AM05 predicts that HfNb2Zr3GeSi2 (Amm2) (remark: doubtful: it includes the strain energy of another functional's geometry) has an energy of mixing ΔE_mix (reference states: Hf3Zr3GeSi2 and Nb3Zr3GeSi2, both in space group P-62m) of -9.360 meV per atom.